First-principles data

At the r2SCAN+rVV10 level, the reaction O-H* + AlMe2(OiPr) → O-AlMe(OiPr)* + CH4 (first ligand exchange) on Si(100)-(2×1), with one OH and one H on each dimer, and every OH on the same side of the row (1.18 nm² cell) (remark: not checked against measurements) shows an E_ads before reaction (negative = bound) of -1.76 eV, an E(separated products) − E(separated reactants) of -2.19 eV, a reaction energy at the best site found, after byproduct desorption and relative to the separated reactants of -2.65 eV, an energy of the adsorbed products relative to the separated reactants, prior to desorption of -2.40 eV and an energy required to desorb the gaseous product of 0.21 eV.
At the optB86b-vdW on r2SCAN geometries level, Fe solute in cubic rhodium aluminide in Pm-3m, #221 (rich limits set by the pure elements or spontaneous vacancies, ignoring other compounds) (remark: the same calculation in r2SCAN missed its lab check) shows a Rh-rich equilibrium activation enthalpy of diffusion via V_Al, with its most stable site as the zero of energy of 2.57 eV and an equilibrium activation energy for diffusion by the Al vacancy mechanism, relative to its most stable site (Al-rich limit) of 6.56 eV.
At the DFT-HSE06 level, a Si vacancy near the SiO₂/Si₀.₇₅Ge₀.₂₅(110) interface (Si₀.₇₅Ge₀.₂₅ strained to Si) (0.8 Å into the Si0.75Ge0.25 from interface 2, at a site bonded to 1 O + 3 Si) (remark: one site in one model; this method missed its lab check) shows a Fermi-contact term A_iso for Si-29, atom of highest spin density, q = -1 of -554.3 MHz.
According to HSE06 ΔSCF on r2SCAN geometries, a complex of an Al dopant on a Hf site and a S dopant on an O site in m-hafnia (charge +3, on the O site with 3 Hf at 2.04 to 2.14 Å, atom: S with 2 O at 1.57 to 1.61 Å, 1 Al at 2.30 Å and 2 Hf at 2.68 to 3.32 Å, part of the defect) (remark: such values missed their lab check, which had only other elements) has a S 2p BE shift referenced to the sulfur-on-oxygen defect with charge 0 of 6.15 eV.
According to ωB97M-V/SMD//B3LYP-D4, the aqueous cleavage of the W-O bond of WO2(OH)-OWO2OH (a cluster model of WO3) by acetic acid (3 further explicit waters, etchant at 1 mol/L, a path on which the metal first binds the new group) (remark: this method missed its lab check; the change with temperature is unreliable; the metal has fewer neighbors than in many solids, so may react far more easily than its film; the metal may hold too few waters; ωB97M-V's barriers on metals are below measured ones; forms with a further bridge, which can be much lower, were left out) has a ΔG‡(80 °C, largest rise from reactants or any earlier minimum) of 42.6 kJ mol⁻¹ and a lg(k/s⁻¹) per bond from Eyring theory at 80 °C and c(etchant) = 1 mol/L of 6.6.
At the harmonic transition-state theory on RPBE//rev-vdW-DF2 level, Rh(hfac)(CO)₂(ads) → Rh(CF₃C(O)CC(CF₃)O)(CO)₂(ads) + H(ads) on Rh(111) bearing 7.6 O atoms per square nanometre (1.57 nm² cell, hfac: hexafluoroacetylacetonate) (remark: the layer has a lower arrangement that the search missed; the barrier may be too high, as the path starts above the reactants' lowest state; the surface itself rearranges; the layer rearranges into a higher form than its reference, and a lower one may exist; the search may have missed a lower arrangement of the layer; may be too fast, as any rise to the separated fragments isn't counted) shows a log10(reaction probability per collision from the gas) at 300 °C, site blocking by the layer ignored of -38.8.
At the RPBE//rev-vdW-DF2 level, the reaction Ti(N(CH3)2)3(Cp)* → Ti(cyclo[CCHCHCHCH])(N(CH3)2)3* + H* on Si-terminated C54-TiSi2(111) precovered with 8.8 Cl per nm² (1.82 nm² cell) (remark: the surface itself rearranges; counts from the reactant's rearranged layer; the top may be too high, as its layer is in a higher form than the reactant's; may include a further rebuilding of the surface; the clean surface was searched harder than the layer; it binds differently on the clean surface) shows a transition-state energy relative to that on the clean surface, both referenced to the gas phase of 2.01 eV.
At the DFT-HSE06 level, La on Hf's site next to La on Zr's site in HfZrO4 in Pc (polar orthorhombic phase, Hf and Zr in alternate (001) planes, charge -1, spin 1/2, about C1 symmetry, nucleus: Zr with 7 O at 2.03 to 2.26 Å, 2.26 Å from the atom with the most spin) (remark: this charge is never the stable one; the defect's images may have set the spin's place; the isotropic part lacks core polarization) shows a b(⁹¹Zr) (axial hf coupling, A∥ = a + 2b) of -0.50 MHz.